Calculations on Hf(NEtMe)4 adsorbed on amorphous Si3N4 with 4.3 NH2 and 4.3 NH per nm² (undissociated, 0.43 molecules/nm²) with r²SCAN+rVV10 (remark: partly dissociated, with a bond stretched by over 18%; one small patch, and a learned potential made the glass; the surface is metastable, as it has a lower form; a bond of the surface opens) yield a substrate deformation energy E$_{def}$,sub of 2.83 eV, an E(adsorbate in adsorbed geometry) − E(relaxed free adsorbate) of 1.98 eV, an interaction energy of the deformed adsorbate and surface of -6.21 eV and a change in nonlocal dispersion energy on adsorption of -0.95 eV.
Calculations on TaCl$_{5}$ on an otherwise clean Co(0001) surface (undissociated, 1.19 molecules/nm²) with r²SCAN+rVV10 yield a substrate deformation energy E$_{def}$,sub of 0.29 eV, an E(adsorbate in adsorbed geometry) − E(relaxed free adsorbate) of 2.58 eV, an interaction energy of the deformed adsorbate and surface of -5.89 eV, a change in nonlocal dispersion energy on adsorption of -0.90 eV, a change in zero-point vibrational energy on adsorption of 0.00 eV and a highest normal-mode wavenumber of the adsorbate in the harmonic approximation of 339 1/cm.
Calculations on (3-aminopropyl)triethoxysilane adsorbed on TiN(111), with a full layer of O in the places of the next N (undissociated, 0.68 molecules/nm²) with r²SCAN+rVV10 (remark: an idealized termination; a bond of the surface opens) yield a substrate deformation energy E$_{def}$,sub of 1.42 eV, an E(adsorbate in adsorbed geometry) − E(relaxed free adsorbate) of 0.32 eV, an interaction energy of the deformed adsorbate and surface of -3.62 eV and a change in nonlocal dispersion energy on adsorption of -0.60 eV.
Calculations on Cr(CO)$_{6}$ on an otherwise clean Cu(111) surface (undissociated, 1.14 molecules/nm²) with r²SCAN+rVV10 (remark: at best metastable, as a reacted form is lower in r2SCAN+rVV10) yield a substrate deformation energy E$_{def}$,sub of 0.00 eV, an E(adsorbate in adsorbed geometry) − E(relaxed free adsorbate) of 0.01 eV, an interaction energy of the deformed adsorbate and surface of -0.45 eV and a change in nonlocal dispersion energy on adsorption of -0.39 eV.
Calculations on SiCl$_{4}$ on clean β-Ga$_{2}$O$_{3}$(010) (undissociated, 0.73 molecules/nm²) with r²SCAN+rVV10 (remark: the surface is metastable, as it has a lower form; at best metastable, as a reacted form is lower in r2SCAN+rVV10) yield a substrate deformation energy E$_{def}$,sub of 1.91 eV, an E(adsorbate in adsorbed geometry) − E(relaxed free adsorbate) of 3.58 eV, an interaction energy of the deformed adsorbate and surface of -7.63 eV, a change in nonlocal dispersion energy on adsorption of -0.58 eV, a change in zero-point vibrational energy on adsorption of 0.03 eV and a highest normal-mode wavenumber of the adsorbate in the harmonic approximation of 661 1/cm.
Calculations on CoCp(CO)2 adsorbed on hydroxylated hexagonal La2O3(0001), with 10.0 OH per nm² (undissociated, 0.83 molecules/nm²) with r²SCAN+rVV10 (remark: one of several forms of this termination; the surface is metastable, as it has a lower form; a bond of the surface opens) yield a substrate deformation energy E$_{def}$,sub of 4.90 eV, an E(adsorbate in adsorbed geometry) − E(relaxed free adsorbate) of 2.78 eV, an interaction energy of the deformed adsorbate and surface of -9.04 eV and a change in nonlocal dispersion energy on adsorption of -0.56 eV.
With r²SCAN+rVV10, we obtain for SiCl$_{4}$/Si(111):Cl, with each top-layer Si bonded to a single Cl (undissociated, 0.87 molecules/nm²) a substrate deformation energy E$_{def}$,sub of 0.00 eV, an E(adsorbate in adsorbed geometry) − E(relaxed free adsorbate) of 0.00 eV, an interaction energy of the deformed adsorbate and surface of -0.30 eV, a change in nonlocal dispersion energy on adsorption of -0.23 eV, a change in zero-point vibrational energy on adsorption of 0.01 eV and a highest normal-mode wavenumber of the adsorbate in the harmonic approximation of 615 1/cm.
With r²SCAN+rVV10, we obtain for SiMe2(NMe2)2 adsorbed on fluorinated wurtzite ZnO(10-10), with 11.9 F per nm² (undissociated, 0.75 molecules/nm²) (remark: the surface is metastable, as it has a lower form; a bond of the surface opens) a substrate deformation energy E$_{def}$,sub of 1.08 eV, an E(adsorbate in adsorbed geometry) − E(relaxed free adsorbate) of 0.50 eV, an interaction energy of the deformed adsorbate and surface of -3.32 eV and a change in nonlocal dispersion energy on adsorption of -0.54 eV.
Calculations on MoO2Cl2 adsorbed on Si0.5Ge0.5(100), with OH on each dimer's Si and H on its Ge, on alternate sides of the row (coverage 0.82 per nm², intact) with r²SCAN+rVV10 (remark: one random arrangement of the alloy; at best metastable, as a reacted form is lower in r2SCAN+rVV10) yield a substrate deformation energy E$_{def}$,sub of 0.12 eV, an E(adsorbate in adsorbed geometry) − E(relaxed free adsorbate) of 0.36 eV, an interaction energy of the deformed adsorbate and surface of -1.41 eV, a change in nonlocal dispersion energy on adsorption of -0.34 eV, a change in zero-point vibrational energy on adsorption of 0.02 eV and a highest normal-mode wavenumber of the adsorbate in the harmonic approximation of 1019 1/cm.
With r²SCAN+rVV10, we obtain for TiCl$_{4}$* on bixbyite In$_{2}$O$_{3}$(111) fluorinated with 3.4 bridging F per nm² (undissociated, 0.56 molecules/nm²) (remark: a bond of the surface opens) a substrate deformation energy E$_{def}$,sub of 3.71 eV, an E(adsorbate in adsorbed geometry) − E(relaxed free adsorbate) of 2.58 eV, an interaction energy of the deformed adsorbate and surface of -8.47 eV, a change in nonlocal dispersion energy on adsorption of -0.53 eV, a change in zero-point vibrational energy on adsorption of 0.03 eV and a highest normal-mode wavenumber of the adsorbate in the harmonic approximation of 572 1/cm.
Calculations on adsorbed Si$_{2}$H$_{6}$ on alpha-cristobalite SiO$_{2}$(101), 4.9 single SiOH/nm² (undissociated, 0.61 molecules/nm²) with r²SCAN+rVV10 yield a substrate deformation energy E$_{def}$,sub of 0.01 eV, an E(adsorbate in adsorbed geometry) − E(relaxed free adsorbate) of 0.00 eV, an interaction energy of the deformed adsorbate and surface of -0.36 eV and a change in nonlocal dispersion energy on adsorption of -0.22 eV.
Calculations on H2O2 adsorbed on hydroxylated α-Al2O3(0001), with 15.3 bridging OH per nm² (coverage 0.73 per nm², intact) with r²SCAN+rVV10 yield a substrate deformation energy E$_{def}$,sub of 0.07 eV, an E(adsorbate in adsorbed geometry) − E(relaxed free adsorbate) of 0.06 eV, an interaction energy of the deformed adsorbate and surface of -0.94 eV, a change in nonlocal dispersion energy on adsorption of -0.13 eV, a change in zero-point vibrational energy on adsorption of 0.05 eV and a highest normal-mode wavenumber of the adsorbate in the harmonic approximation of 3756 1/cm.
Calculations on acetic acid adsorbed on chlorinated monoclinic HfO2(-111), with 2.3 terminal Cl and 6.9 bridging Cl per nm² (undissociated, 0.76 molecules/nm²) with r²SCAN+rVV10 yield a substrate deformation energy E$_{def}$,sub of 0.81 eV, an E(adsorbate in adsorbed geometry) − E(relaxed free adsorbate) of 0.15 eV, an interaction energy of the deformed adsorbate and surface of -1.64 eV and a change in nonlocal dispersion energy on adsorption of -0.29 eV.
Calculations on SiHMe3 adsorbed on a free monolayer of WSe2 (undissociated, 0.66 molecules/nm²) with r²SCAN+rVV10 yield a substrate deformation energy E$_{def}$,sub of 0.00 eV, an E(adsorbate in adsorbed geometry) − E(relaxed free adsorbate) of 0.00 eV, an interaction energy of the deformed adsorbate and surface of -0.33 eV and a change in nonlocal dispersion energy on adsorption of -0.27 eV.
Calculations on AlMe2(OiPr) adsorbed on bare Ti(0001) (undissociated, 0.84 molecules/nm²) with r²SCAN+rVV10 (remark: the slab's magnetism is unchecked; the slab's magnetism is probably much exaggerated; at best metastable, as a reacted form is lower in r2SCAN+rVV10) yield a substrate deformation energy E$_{def}$,sub of 0.39 eV, an E(adsorbate in adsorbed geometry) − E(relaxed free adsorbate) of 2.93 eV, an interaction energy of the deformed adsorbate and surface of -6.08 eV and a change in nonlocal dispersion energy on adsorption of -0.67 eV.
Calculations on acetone adsorbed on amorphous Si2N2O with 1.7 NH2, 3.4 OH and 3.4 NH per nm² (undissociated, 0.85 molecules/nm²) with r²SCAN+rVV10 (remark: one small patch, and a learned potential made the glass; the surface is metastable, as it has a lower form) yield a substrate deformation energy E$_{def}$,sub of 3.13 eV, an E(adsorbate in adsorbed geometry) − E(relaxed free adsorbate) of 2.33 eV, an interaction energy of the deformed adsorbate and surface of -6.53 eV and a change in nonlocal dispersion energy on adsorption of -0.33 eV.
With r²SCAN+rVV10, we obtain for 2,2,6,6-tetramethyl-3,5-heptanedione (enol) adsorbed on bare Cu2O(111) (coverage 0.81 per nm², intact) (remark: at best metastable, as a reacted form is lower in r2SCAN+rVV10) a substrate deformation energy E$_{def}$,sub of 0.44 eV, an E(adsorbate in adsorbed geometry) − E(relaxed free adsorbate) of 0.12 eV, an interaction energy of the deformed adsorbate and surface of -2.14 eV and a change in nonlocal dispersion energy on adsorption of -0.76 eV.
Calculations on CO/H:4H-SiC(0001), with each top-layer Si bonded to a single H (undissociated, 1.02 molecules/nm²) with r²SCAN+rVV10 yield a substrate deformation energy E$_{def}$,sub of 0.00 eV, an E(adsorbate in adsorbed geometry) − E(relaxed free adsorbate) of 0.00 eV, an interaction energy of the deformed adsorbate and surface of -0.07 eV, a change in nonlocal dispersion energy on adsorption of -0.06 eV, a change in zero-point vibrational energy on adsorption of 0.01 eV and a highest normal-mode wavenumber of the adsorbate in the harmonic approximation of 2189 1/cm.
With r²SCAN+rVV10, we obtain for WCl5 adsorbed on Ir(111), with a quarter layer of O in fcc hollows (2×2) (coverage 0.98 per nm², intact) (remark: a bond of the surface opens) a substrate deformation energy E$_{def}$,sub of 2.05 eV, an E(adsorbate in adsorbed geometry) − E(relaxed free adsorbate) of 1.71 eV, an interaction energy of the deformed adsorbate and surface of -7.24 eV, a change in nonlocal dispersion energy on adsorption of -0.73 eV, a change in zero-point vibrational energy on adsorption of 0.04 eV and a highest normal-mode wavenumber of the adsorbate in the harmonic approximation of 395 1/cm.
With r²SCAN+rVV10, we obtain for iPrOH adsorbed on amorphous InGaZnO4 with 6.9 OH per nm² (undissociated, 0.86 molecules/nm²) (remark: one small patch, and a learned potential made the glass; the surface is metastable, as it has a lower form) a substrate deformation energy E$_{def}$,sub of 0.37 eV, an E(adsorbate in adsorbed geometry) − E(relaxed free adsorbate) of 0.08 eV, an interaction energy of the deformed adsorbate and surface of -1.59 eV and a change in nonlocal dispersion energy on adsorption of -0.35 eV.
With r²SCAN+rVV10, we obtain for AlCl3 on fluorinated rutile TiO2(110) (5.2 terminal F and 5.2 bridging F per nm²) (molecular adsorption, coverage 0.87 nm⁻²) (remark: the gap nearly closes, so it's sensitive to the cell and method; the surface is metastable, as it has a lower form) a substrate deformation energy E$_{def}$,sub of 0.43 eV, an E(adsorbate in adsorbed geometry) − E(relaxed free adsorbate) of 0.34 eV, an interaction energy of the deformed adsorbate and surface of -1.90 eV, a change in nonlocal dispersion energy on adsorption of -0.32 eV, a change in zero-point vibrational energy on adsorption of 0.03 eV and a highest normal-mode wavenumber of the adsorbate in the harmonic approximation of 558 1/cm.
Calculations on SiMe3(NMe2) adsorbed on bare β-Mo2N(001) (undissociated, 0.69 molecules/nm²) with r²SCAN+rVV10 (remark: the surface is metastable, as it has a lower form) yield a substrate deformation energy E$_{def}$,sub of 0.15 eV, an E(adsorbate in adsorbed geometry) − E(relaxed free adsorbate) of 0.34 eV, an interaction energy of the deformed adsorbate and surface of -2.12 eV and a change in nonlocal dispersion energy on adsorption of -0.76 eV.
With r²SCAN+rVV10, we obtain for phenol adsorbed on bare NiAl(110) (undissociated, 1.08 molecules/nm²) a substrate deformation energy E$_{def}$,sub of 0.04 eV, an E(adsorbate in adsorbed geometry) − E(relaxed free adsorbate) of 0.04 eV, an interaction energy of the deformed adsorbate and surface of -0.84 eV and a change in nonlocal dispersion energy on adsorption of -0.40 eV.
With r²SCAN+rVV10, we obtain for PH$_{3}$ on an otherwise clean Rh(111) surface (undissociated, 1.01 molecules/nm²) (remark: at best metastable, as a reacted form is lower in r2SCAN+rVV10) a substrate deformation energy E$_{def}$,sub of 0.10 eV, an E(adsorbate in adsorbed geometry) − E(relaxed free adsorbate) of 0.06 eV, an interaction energy of the deformed adsorbate and surface of -2.12 eV, a change in nonlocal dispersion energy on adsorption of -0.24 eV, a change in zero-point vibrational energy on adsorption of 0.09 eV and a highest normal-mode wavenumber of the adsorbate in the harmonic approximation of 2404 1/cm.